Calculated properties

Experiment gives FeAl2 (P-1) a formation enthalpy of -81.46 kJ/mol (298 K). FeAl₂ intermetallic (space group Pnma) was studied in r²SCAN, where its heat of formation equals -0.2 eV atom⁻¹.